According to B3LYP-D4/C-PCM with 12 explicit outer waters, Pd(C2H3O2)(H2O)3⁺ (aq) (square planar, singlet, ligand bound by 1 carboxyl O; ligand, in any protonation state: acetate) has a ⟨r(Pd–O_carboxyl)⟩ of 2.030 angstrom, an average Pd–O distance to the coordinated water molecules of 2.040 angstrom, a count of donated hydrogen bonds to outer-sphere water of 5 and a number of H-bonds accepted from outer-shell waters of 3.

According to transition-state theory on optB88-vdW//r2SCAN+rVV10 (no better than guessing on published processes), the initial uptake of (benzene)(1,3-cyclohexadiene)ruthenium with no inhibitor on clean Co(0001) vs. amorphous SiO2 with 4.1 OH/nm² (under 10 Pa of precursor) (remark: r2SCAN+rVV10 missed its lab check on sticking probabilities; first steps on ideal surfaces, not a film's selectivity; one patch of a glass that a learned potential made; the limits are for a further step that takes 1 s or no time; the slab has a lower form; this approach missed its lab check on selectivity; uptake on Co(0001) may be too high; uptake on SiO2 may be too low) has a lower bound on log10 of the ratio of uptake rates, Co(0001) to SiO2, at 150 °C of 0.0, a lower bound on log10 of the ratio of uptake rates, Co(0001) to SiO2, at 250 °C of 0.6, a lower bound on log10 of the ratio of uptake rates, Co(0001) to SiO2, at 350 °C of 1.3, an upper limit of the common logarithm of the uptake rate on Co(0001) divided by that on SiO2, 150 °C of 1.1, an upper limit of the common logarithm of the uptake rate on Co(0001) divided by that on SiO2, 250 °C of 4.5 and an upper limit of the common logarithm of the uptake rate on Co(0001) divided by that on SiO2, 350 °C of 6.9.

According to HISS, Al-site Ga in sapphire (aluminium oxide) (overall spin moment 0 μB when the defect charge is 0, 1 μB when it is -1) (remark: one charge is never the lowest (negative U); from an extrapolated curve; such values missed their lab check) has a reorganisation energy λ for q = -1, starting at the q = 0 equilibrium geometry of 2.07 eV and a mean number of phonons emitted (Huang–Rhys factor) on relaxing in charge state -1 from the charge 0 geometry of 38.

According to r2SCAN-D4//ωB97X-D3(BJ), the dipolar dissociation (DD) channel e⁻ + CF2ClBr → Cl⁻ + [CF2Br]⁺ + e⁻ (gas phase) (remark: not checked against measurements) has a thermodynamic energy threshold E_thr at 0 K of 8.15 eV.

At the optB86b-vdW on r2SCAN geometries level, N-site Si in tantalum mononitride (TaN) in P-6m2, No. 187 (chemical-potential range limited by precipitation of the pure elements or by vacancies forming spontaneously, without other compounds as competing phases) (remark: not checked against measurements; may not be converged with the cell's size) shows a heat of solution of bulk silicon at the Ta-rich limit of 3.40 eV and a heat of solution of bulk silicon at the N-rich limit of 6.07 eV.

According to optB86b-vdW on r2SCAN geometries, interstitial Ta in moly disilicide (MoSi2) in I4/mmm, No. 139 (remark: not checked against measurements; may not be converged with the cell's size; it pushes an atom of Mo off its site) has a solution energy of Ta relative to bulk Ta of 7.01 eV.

At the r2SCAN on HSE06 geometries level, Na on Ga's site in wurtzite GaN in P63mc (charge +1, spin 3/2, about C3v symmetry, nucleus: Ga with 4 N at 1.91 to 1.96 Å, 3.35 Å from the atom with the most spin, mean of 3 alike) (remark: the isotropic part lacks core polarization; in a test radical the isotropic part was over 25% off the all-electron value) shows a ⁶⁹Ga isotropic hyperfine coupling of -18.8 MHz and a ⁶⁹Ga anisotropic hyperfine parameter b (A∥ = a + 2b) of 0.45 MHz.

According to r2SCAN+rVV10, the reaction O-H* + WF6 → O-WF5* + HF (first ligand exchange) on hydroxylated monoclinic HfO2(001), with 7.6 bridging OH per nm² (1.06 nm² surface cell) (remark: this method missed its lab check on barriers; a barrierless path may exist; includes a rearrangement after desorption; other bonds change too; the saddle may be that of another motion) has an overall energy barrier including desorption (largest rise from any state to a subsequent one) of 0.99 eV.

According to optB88-vdW//rev-vdW-DF2, CH3C(CH3)NH adsorbed on Mo(111) (remark: the same calculation in rev-vdW-DF2 missed its lab check on binding energies) has an adsorption free energy in the harmonic approximation at 200 °C and 10 Pa of -0.72 eV, an adsorption free energy in the harmonic approximation at 300 °C and 10 Pa of -0.44 eV and an adsorption free energy in the harmonic approximation at 400 °C and 10 Pa of -0.16 eV.

According to rev-vdW-DF2, gaseous Al2(StBu)6 (from the crystal with space group P-1, 1 formula unit per primitive cell, an ordered model of a disordered crystal) has a magnitude of the molecular dipole of 0.74 D and a mean r(Al–S) of 2.294 angstrom.

At the r2SCAN+rVV10 level, an N atom (bonded to H and 2 Si, and to Zr of the surface; donating an H bond to O) of intact adsorbed SiMe3(NHSiMe3) on hydroxylated monoclinic ZrO2(-111), with 4.5 bridging OH per nm² (coverage 0.75 per nm²) (remark: a bond of the surface opens) shows a nitrogen–hydrogen bond length of 1.04 angstrom, a shortest N–Si bond length of 1.79 angstrom, a largest bonded N–Si distance of 1.80 angstrom, a d(N–Zr_surf) of 2.55 angstrom, a H···acceptor distance of the hydrogen bond donated to O of 1.91 angstrom and a Δz above the uppermost heavy atom of the adsorbate-free surface of 1.3 angstrom.

According to DFT-PBEsol, aluminium (Al) in Fm-3m, No. 225 (under uniaxial tension along [210], all other stress components relaxed) (remark: not checked against measurements) has an ε_eng at peak tensile stress of 15 %.

At the r2SCAN+rVV10 level, a free-standing (100) film of 6 cation layers cut from polar orthorhombic (Pca21) ZrO2 (polar axis c, 1×2 cell, bare, doped with 2 Al for Zr and 1 O vacancy per 51 Å² cell, dopants in the middle layers) (remark: not checked against measurements; includes the doped film's leaving its phase) shows a reaction energy for Al doping from corundum with monoclinic ZrO2 as the by-product of 0.785 eV per Al and a magnitude of the change in the vacuum-level step ΔE_vac due to doping of 0.24 eV.

According to DFT-r2SCAN, a Zn atom (with a share of the trapped electrons; neighbours O at 1.96, 2.01 and 2.12 Å; nearest metal Ga at 2.35 Å; 2.63 Å from the defect) at interstitial H (charge -1; as a hydroxyl; nearest metals Zn at 2.3 Å, Zn at 2.5 Å, Ga at 2.6 Å, Zn at 2.6 Å and Ga at 2.7 Å) in amorphous form of InGaZnO4 (remark: not checked against measurements; a learned potential made the glass; metals trap two of the electrons, and in HSE06 such forms are almost never as stable as charge +1; without the cell's charged background, about 0.2 eV higher per unit of positive charge; with the core hole its sign may differ) has a Zn 1s binding energy shift without final-state effects, relative to the Zn average in the defect-free film of 0.73 eV and an initial-state contribution to the Zn 1s binding energy shift, referenced to the same atom with no defect present of 0.67 eV.

According to PBEsol ΔSCF on r2SCAN+rVV10 geometries, a C atom (bonded to H and 2 C, and to Ir of the surface) of intact adsorbed acetylacetone (enol) on (2×2) phase of fcc-site O on Ir(111) at 1/4 ML coverage (coverage 0.98 × 10¹⁴ cm⁻²) (remark: its lab check passed, but had no case like this; a bond of the surface opens) has a C 1s core-level binding energy relative to E_F (calibrated against one experimental peak) of 283.56 eV.

At the HSE06 ΔSCF on r2SCAN geometries level, an O atom (of a hydroxyl; neighbours Ga at 1.94 Å (which has 4 O), Zn at 2.25 Å (4 O), In at 2.27 Å (5 O); H at 0.974 Å; 0.97 Å from the defect) at interstitial H (charge -1; as a hydroxyl; nearest metals Ga at 2.5 Å, In at 2.8 Å, Zn at 2.8 Å, Zn at 3.2 Å and Ga at 3.3 Å) in In-Ga-Zn oxide (amorphous, 3:1:2 metal atomic ratio) (remark: a learned potential made the glass; it may ionize in a larger cell; metals trap two of the electrons, and in HSE06 such forms are almost never as stable as charge +1; without the cell's charged background, about 0.2 eV higher per unit of positive charge) shows an O 1s BE shift vs. mean O BE of the defect-free film of 2.40 eV.

At the r2SCAN+rVV10 level, Sn(NMe2)4 adsorbed on Si(100)-(2×1), with one H on each dimer atom (coverage 0.85 per nm², reacted: split into SnC6H18N3 (on Si) and C2H6N (on Si), 1 Sn-N bond opened) (remark: not checked against measurements; other products may be lower) shows a reactive adsorption energy E_ads vs. gas-phase adsorbate (more negative = stronger binding) of -1.19 eV.

According to harmonic transition-state theory on RPBE//rev-vdW-DF2, CH4(ads) → CH3(ads) + H(ads) on HfN(100) with mixed Hf/N termination (remark: the program warned about an electronic state; the reactant is unbound in this method, so this means little) has a log10 of the forward rate coefficient in s⁻¹ at 200 °C of -1.9, a log10 of the forward rate coefficient in s⁻¹ at 300 °C of 0.5 and a log10 of the forward rate coefficient in s⁻¹ at 400 °C of 2.1.

At the HSE06-D3(BJ)//r2SCAN+rVV10 level, the reaction O-H* + MoO2Cl2 → O-MoO2Cl* + HCl at a full inhibitor layer of butylphosphonic acid (bound by BuPO3H2 + OH* → PC4H10O3* + H2O; 3.4 per nm²) on amorphous SiO2 surface with an OH density of 4.1 nm⁻² (1.45 nm² surface unit cell) (remark: not checked against measurements; one patch of a glass that a learned potential made; the slab has a lower form) shows an E(adsorbed products) − E(separated reactants) of 0.87 eV.

According to B2GP-PLYP-D3(BJ)//ωB97X-D3(BJ), the gas-phase dissociative ionization e⁻ + Ti(iPr)(OMe)3 → Ti(iPr)(OMe)2⁺ (rearranged) + OCH3 + 2 e⁻ (remark: not checked against measurements) has a thermodynamic energy threshold E_thr at 0 K of 10.45 eV.

At the DFT-PBEsol level, zinc blende gallium(III) antimonide in F-43m, No. 216 shows a d(Sb–Ga) for the 4 closest Ga atoms of 2.65 angstrom.

At the ωB97M-V//ωB97X-D3(BJ) level, the gas-phase dissociative electron attachment e⁻ + MnCp(OH) → MnCp⁻ + OH (remark: not checked against measurements) shows a thermodynamic energy threshold E_thr at 0 K of 3.49 eV.

According to optB88-vdW//rev-vdW-DF2, CH3C(CH3)NC on the Ni/Si-terminated NiSi(111) surface at an initial Si adatom coverage of 13.0 nm⁻² (1.16 nm² surface supercell) (remark: the same calculation in rev-vdW-DF2 missed its lab check on clean surfaces) has an E_f [CH4(g)/NH3(g)/H2(g) reference] of 4.21 eV and a shift in adsorption energy vs. the clean surface (positive if weaker) of 0.63 eV.

At the HSE06 at r2SCAN's lattice level, a complex of Si-site C and a vacancy on the N sublattice in β-trisilicon tetranitride in P6_3/m, No. 176 (charge state +3, Cs symmetry) shows an average distance between the defect C atom and 3 neighboring N atoms of 1.388 angstrom.

At the scalar-relativistic MP2 level, an isolated system of one neutral palladium atom and one neutral barium atom (lowest potential curve found, separated-atom asymptote set to zero) (remark: not checked against measurements; less sure, as one determinant describes the pair poorly) shows a potential energy of interaction with the atoms 0.8 Å apart of 700.7 eV.

According to DD-PBE0 on HSE06 geometries, a complex of Si-site As and C-site N in 4H-carborundum in P6_3mc, No. 186 (4H polytype, charge +1, spin 1/2, on the hexagonal site of C and the quasi-cubic site of Si, about Cs symmetry, nucleus: C with 3 Si at 1.88 to 1.90 Å and 1 As at 1.92 Å, 1.92 Å from the atom with the most spin) has a carbon-13 contact hyperfine coupling of 10.7 MHz, a dipolar ¹³C hyperfine coupling constant T (A∥ = a_iso + 2T) of 6.10 MHz and a spin density integrated over the atom's Voronoi cell of 0.060 electrons.

At the transition-state theory on r2SCAN+rVV10 level, the reaction F* + SiMe3(NMe2) → NMe2* + SiMe3F (SiMe3(NMe2) = (dimethylamino)trimethylsilane) on TiN(111) fully covered by F atoms sitting where the next N layer would be (in-plane cell area 0.93 nm², pressure of the gas 10 Pa) (remark: this method missed its lab check on sticking probabilities; a higher saddle may lie on the way; a structure isn't fully relaxed) shows a log10 of the net rate per site in s⁻¹ at 150 °C, for this reaction in the absence of competing ones of -32.4, a log10 of the net rate per site in s⁻¹ at 250 °C, for this reaction in the absence of competing ones of -27.0, a log10 of the net rate per site in s⁻¹ at 350 °C, for this reaction in the absence of competing ones of -23.2 and a log10 of the net rate per site in s⁻¹ at 450 °C, for this reaction in the absence of competing ones of -20.5.

At the vdW-DF2 level, SO2 on unpassivated RuAl(110) (molecular adsorption, coverage 1.00 nm⁻²) (remark: the same calculation in r2SCAN+rVV10 missed its lab check) shows an electronic adsorption energy ΔE_ads, exothermic negative of -1.56 eV.

At the r2SCAN+rVV10 level, the reaction O-H* + Ru(EtCp)(NC4H4) → O-Ru(NC4H4)* + EtCpH (Ru(EtCp)(NC4H4) = (ethylcyclopentadienyl)(pyrrolyl)ruthenium) on amorphous Ta2O5 with 4.7 OH per nm² (1.27 nm² cell) (remark: one patch of a glass that a learned potential made; the slab has a lower form) shows a d_Ru-O (new bond, product state) of 2.01 angstrom.

According to RPBE + a wind-force scattering model, the hop of a host Al atom into an adjacent Al vacancy in Cu3Al in Pmmn, No. 59 (hop distance d = 4.19 Å, (Δx/a, Δy/b, Δz/c) = (-1, 0, 0), axes chosen so that a < b) (remark: the same calculation in r2SCAN missed its lab check) has a K (= Z*_w·ρ, j ∥ jump direction, negative along the electron flow) of -41 uOhm cm.

According to scalar-relativistic r2SCAN, an isolated system of one neutral beryllium atom and one neutral cesium atom (lowest potential curve found, separated-atom asymptote set to zero) (remark: not checked against measurements) has a potential energy of interaction with the atoms 0.125 Å apart of 9999.4 eV, a potential energy of interaction with the atoms 0.15 Å apart of 7306.3 eV, a potential energy of interaction with the atoms 0.2 Å apart of 4292.3 eV, a potential energy of interaction with the atoms 0.25 Å apart of 2694.0 eV, a potential energy of interaction with the atoms 0.3 Å apart of 1783.2 eV and a potential energy of interaction with the atoms 0.35 Å apart of 1243.0 eV.

According to rev-vdW-DF2 on r2SCAN+rVV10 geometries, the reaction As-As + H2O → As-OH + H-As of one molecule with one As-As bond in amorphous As2Se3 network (at one 2.57 Å bond picked for a low transition state and for a low product, with the attacked As bonded to 2 Se and 1 As, and the leaving As to 2 Se and 1 As at angles of 97° and 98° to the bond) (remark: not checked against measurements; a learned potential made the glass) has an initial-state energy (molecule next to the bond) referenced to the free gas and the bare glass of -0.33 eV.